Simulation summary

ωB97M-V/SMD//B3LYP-D4 with no outer waters gives the [Ce(SO4)2(OH)(H2O)5]²⁻ anion in water (dodecahedral, doublet, ligand bound by 2 sulfuryl O; ligand, in any protonation state: sulfate) a lowest Wiberg bond order from Ce to the ligand's sulfuryl O of 0.36, a highest Wiberg bond order from Ce to the ligand's sulfuryl O of 0.38, a WBI(Ce–OH) of 0.75, a minimum Ce–water Wiberg bond order of 0.24 and a largest Ce–O(water) Wiberg bond index of 0.30. r2SCAN+rVV10 gives a 180° ferroelectric domain wall lying in the (10-10) plane of wurtzite LiI (zigzag polarity-inversion boundary (IDB*), -3% strain along both axes perpendicular to the polar axis) (remark: this method missed its lab check) a dilatation normal to the domain wall of 5 pm. r2SCAN predicts that O at the coincidence interface of Ir(111) with N-terminated wurtzite AlN(000-1) (one solute atom per 0.77 nm², matched at 4:3 surface cells, rotated by 30°, AlN strained by 1% and 1%) (remark: not checked against measurements; an idealized interface, with no sites tried inside the AlN; a lower, rearranged form isn't counted) has an E_seg at the most favorable segregation site, relative to a substitutional site in bulk Ir (negative if bound) of -2.17 eV. HSE06 (partly with r2SCAN force constants) + T-matrix and Boltzmann transport gives Zn_Al in B3 aluminum antimonide (charge -1, defect conc. 1E20 cm-3, w/o free-carrier scattering) (remark: the same calculation in r2SCAN missed its lab check on dopants that give free carriers; the defect's scattering is probably a little low) a LTC at 300 K with a 20 nm boundary MFP of 5.35 W m⁻¹ K⁻¹, a LTC at 300 K with a 100 nm boundary MFP of 12.8 W m⁻¹ K⁻¹ and a LTC at 300 K with a 1000 nm boundary MFP of 27.0 W m⁻¹ K⁻¹. LAK ΔSCF on r2SCAN geometries gives a Zn atom (with a share of the trapped electrons; neighbours O at 1.94, 2.03 and 2.20 Å; nearest metal Ga at 2.57 Å; 1.75 Å from the defect) at an O vacancy (charge 0; the missing O was bonded to 2 Ga and 2 Zn; nearest metals Zn at 1.7 Å, Ga at 1.8 Å, Ga at 1.8 Å, Zn at 2.6 Å and Zn at 3.1 Å) in amorphous gallium zinc oxide with an atomic Ga:Zn ratio of 1:1 (remark: not checked against measurements; a learned potential made the glass) a XPS chemical shift ΔE_b of the Zn 2p level relative to its mean in the defect-free film of 0.40 eV. scalar-relativistic r2SCAN gives the isolated neutral Mg–Sr diatomic system (unrestricted formalism, lowest electronic state obtained) a ⟨S²⟩ at 1.1 Å of 2.10, a ⟨S²⟩ at 1.2 Å of 2.02, a ⟨S²⟩ at 1.3 Å of 2.03, a ⟨S²⟩ at 1.4 Å of 2.03, a ⟨S²⟩ at 1.5 Å of 2.03 and a ⟨S²⟩ at 1.6 Å of 2.04. ωB97X-D3(BJ) predicts that gaseous Pd(O2CH)⁻ (singlet, rearranged, anion of: (formato)palladium) has a minimum Pd-O distance of 2.159 Å. r2SCAN predicts that the Al-rich APB on (1 0 0) with R = 1/2[1 -1 1] in CsCl-type NiAl has a circumradius of the largest empty Delaunay sphere through the nuclei of 1.72 Å. r2SCAN+rVV10 predicts that the etch step (*N)2(*NH)Si(SH) + H2O(g) → (*N)2(*NH)Si(OH) + H2S(g) (H2O replacing SH) on NH2/NH-terminated β-Si3N4(0001) (6.0 NH2/nm², 6.0 NH/nm²) (simulation box with 1.50 nm² in-plane area) (remark: so low a frequency is only rough) has a transition-state imaginary frequency ν‡ (lower limit) of 171 cm-1. HSE06 on r2SCAN geometries gives an O atom (bonded to 1 In and 3 Zn; 3.42 Å from the defect) at interstitial H (charge +1; as a hydroxyl; nearest metals Zn at 2.4 Å, Zn at 2.4 Å, Zn at 2.6 Å, Zn at 2.7 Å and Zn at 2.7 Å) in amorphous indium zinc oxide with an atomic In:Zn ratio of 1:5 (remark: such values missed their lab check; a learned potential made the glass) an electric quadrupole coupling constant C_Q of the O-17 nucleus of -1.58 MHz. r2SCAN+rVV10 gives a surface Al atom (bonded to 3 O, and to Ru of the adsorbate; 0.5 Å above the adsorbate-free surface's top heavy atom) beside intact adsorbed Ru(EtCp)2 on bare α-Al2O3(0001) (coverage 0.73 per nm²) a distance from Al to its nearest bonded O neighbour of 1.73 Å, a longest Al–O bond length of 1.74 Å and an interatomic distance of the Al-Ru bond (substrate to adsorbate) of 2.96 Å. PBEsol ΔSCF on r2SCAN+rVV10 geometries gives a Co atom (bonded to 5 C, and to 3 Ir of the surface) of intact adsorbed CoCp2 on Ir(111) (clean surface) (adsorption density 0.98 nm⁻²) (remark: its lab check passed, but had no case like this; partly dissociated, with a bond stretched by over 18%; its calibration, in a metal, may not carry over; less sure for a transition metal in a compound) an E_B(Co 2p3/2) (E_F = 0, calibrated to one experimental line) of 778.57 eV. B2GP-PLYP-D3(BJ)//ωB97X-D3(BJ) gives electron-impact ion-pair formation from gas-phase MoSF4 giving MoSF3⁺ and F⁻ (remark: not checked against measurements) a thermochemical threshold E_th(0 K) of 9.47 eV. rev-vdW-DF2 gives the decomposition of adsorbed MoO(NH3)Cl to adsorbed MoOCl and NH3 over the Mo/N-terminated (001) surface of β-Mo2N a Mo-N separation at the saddle point for the dissociating bond of 2.67 Å, a magnitude of the imaginary vibrational wavenumber at the saddle point, slab kept rigid of 158 cm-1, a transition-state net Bader charge of the adsorbate of -0.65 e and a ΔZPE‡ (forward) of -0.05 eV. RPBE//rev-vdW-DF2 gives the reaction H2O* + I* → HI* + OH* on Si-terminated CoSi2(111) (remark: not checked against measurements) a ΔE_r (each adsorbed species calculated separately) of 0.63 eV. r2SCAN-D4//ωB97X-D3(BJ) predicts that the gas-phase dissociative electron attachment e⁻ + TeOF → TeF⁻ + O (remark: not checked against measurements) has a thermochemical threshold E_th(0 K) of 2.08 eV.